{"compound": "α-quartz silica", "system": "oxygen vacancy (V_O), q = +2", "method": "r²SCAN", "remark": "such values missed their lab check", "ΔE_B(O 1s) relative to the perfect crystal (initial state, mean of 2 atoms 1.8 Å from the defect centre) [eV]": 1.92, "O 1s E_B(defective) − E_B(pristine) in the initial-state picture for an atom 1.9 Å from the defect centre [eV]": 1.84, "oxygen 1s initial-state core-level shift (CLS) in binding energy with respect to the pristine crystal, for the one atom with the lower value among 2 inequivalent types 3.3 Å from the center of the defect [eV]": 1.29, "initial-state ΔE_B(O 1s) w.r.t. perfect crystal (one atom at r = 3.3 Å from defect center, higher-valued of 2 site types at this r) [eV]": 3.96, "O 1s E_B(defective) − E_B(pristine) in the initial-state picture for an atom 3.5 Å from the defect centre [eV]": 2.79, "O 1s E_B(defective) − E_B(pristine) in the initial-state picture for an atom 3.7 Å from the defect centre [eV]": 2.78}
{"compound": "HZO", "space_group": "Pc, monoclinic", "system": "carbon–hydrogen complex (C_O–H_i), polar orthorhombic phase, alternating Hf/Zr (001) layers, charge state -3, O site coordinated by 2 Hf (2.13–2.25 Å) and 2 Zr (2.13–2.26 Å)", "method": "r²SCAN", "remark": "such values missed their lab check", "oxygen 1s initial-state core-level shift (CLS) in binding energy with respect to the pristine crystal, for the one atom with the lower value among 2 inequivalent types 2.1 Å from the center of the defect [eV]": -0.63, "initial-state ΔE_B(O 1s) w.r.t. perfect crystal (one atom at r = 2.1 Å from defect center, higher-valued of 2 site types at this r) [eV]": -0.42, "O 1s E_B(defective) − E_B(pristine) in the initial-state picture for an atom 2.4 Å from the defect centre [eV]": -0.53, "O 1s E_B(defective) − E_B(pristine) in the initial-state picture for an atom 2.9 Å from the defect centre [eV]": -0.35, "O 1s E_B(defective) − E_B(pristine) in the initial-state picture for an atom 3.0 Å from the defect centre [eV]": -0.32, "O 1s E_B(defective) − E_B(pristine) in the initial-state picture for an atom 3.5 Å from the defect centre [eV]": -0.58}
{"compound": "monoclinic zirconia", "space_group": "P2_1/c, monoclinic", "system": "fluorine interstitial (F_i), q = -1", "method": "r²SCAN", "remark": "such values missed their lab check", "O 1s E_B(defective) − E_B(pristine) in the initial-state picture for an atom 2.3 Å from the defect centre [eV]": -0.49, "oxygen 1s initial-state core-level shift (CLS) in binding energy with respect to the pristine crystal, for the one atom with the lower value among 2 inequivalent types 2.4 Å from the center of the defect [eV]": -0.36, "initial-state O 1s core-level binding energy shift relative to the pristine crystal, averaged over 2 atoms at 2.4 Å from the defect center (higher value of 2 inequivalent site types at that distance) [eV]": -0.29, "O 1s E_B(defective) − E_B(pristine) in the initial-state picture for an atom 2.5 Å from the defect centre [eV]": -0.33, "O 1s E_B(defective) − E_B(pristine) in the initial-state picture for an atom 2.6 Å from the defect centre [eV]": -0.12, "O 1s E_B(defective) − E_B(pristine) in the initial-state picture for an atom 2.8 Å from the defect centre [eV]": -0.20}
{"compound": "monoclinic hafnium oxide", "system": "aluminum-on-hafnium substitution (Al_Hf), q = -1", "method": "r²SCAN", "remark": "such values missed their lab check", "ΔE_B(O 1s) relative to the perfect crystal (initial state, mean of 3 atoms 1.9 Å from the defect centre) [eV]": -0.45, "oxygen 1s initial-state chemical shift in binding energy, referenced to the perfect lattice and averaged over the 2 atoms in the lower-valued of 2 distinct sets lying 2.1 Å from the centre of the defect [eV]": -0.51, "initial-state ΔE_B(O 1s) w.r.t. perfect crystal (one atom at r = 2.1 Å from defect center, higher-valued of 2 site types at this r) [eV]": -0.38, "O 1s E_B(defective) − E_B(pristine) in the initial-state picture for an atom 2.8 Å from the defect centre [eV]": -0.90, "O 1s E_B(defective) − E_B(pristine) in the initial-state picture for an atom 3.5 Å from the defect centre [eV]": -0.23, "O 1s E_B(defective) − E_B(pristine) in the initial-state picture for an atom 3.7 Å from the defect centre [eV]": -0.15}
{"compound": "bixbyite In2O3", "space_group": "Ia-3", "system": "Hf on In's site next to a vacancy of In, charge -2, on the In site with 6 O at 2.18 Å and the In site with 6 O at 2.13 to 2.23 Å", "method": "r²SCAN", "remark": "such values missed their lab check", "O 1s E_B(defective) − E_B(pristine) in the initial-state picture for an atom 1.5 Å from the defect centre [eV]": -1.14, "O 1s E_B(defective) − E_B(pristine) in the initial-state picture for an atom 1.6 Å from the defect centre [eV]": -1.25, "oxygen 1s initial-state core-level shift (CLS) in binding energy with respect to the pristine crystal, for the one atom with the lower value among 2 inequivalent types 2.8 Å from the center of the defect [eV]": -1.50, "initial-state ΔE_B(O 1s) w.r.t. perfect crystal (one atom at r = 2.8 Å from defect center, higher-valued of 2 site types at this r) [eV]": -0.66, "O 1s E_B(defective) − E_B(pristine) in the initial-state picture for an atom 2.9 Å from the defect centre [eV]": -0.70, "O 1s E_B(defective) − E_B(pristine) in the initial-state picture for an atom 3.1 Å from the defect centre [eV]": -1.52}
{"compound": "sapphire (alumina)", "system": "fluorine–hydrogen complex (F_O–H_i), q = -2", "method": "r²SCAN", "remark": "such values missed their lab check", "O 1s E_B(defective) − E_B(pristine) in the initial-state picture for an atom 3.0 Å from the defect centre [eV]": -1.21, "O 1s E_B(defective) − E_B(pristine) in the initial-state picture for an atom 3.1 Å from the defect centre [eV]": -0.70, "oxygen 1s initial-state core-level shift (CLS) in binding energy with respect to the pristine crystal, for the one atom with the lower value among 2 inequivalent types 3.2 Å from the center of the defect [eV]": -1.43, "initial-state ΔE_B(O 1s) w.r.t. perfect crystal (one atom at r = 3.2 Å from defect center, higher-valued of 2 site types at this r) [eV]": -0.81, "O 1s E_B(defective) − E_B(pristine) in the initial-state picture for an atom 3.5 Å from the defect centre [eV]": -0.67, "O 1s E_B(defective) − E_B(pristine) in the initial-state picture for an atom 3.8 Å from the defect centre [eV]": -1.52}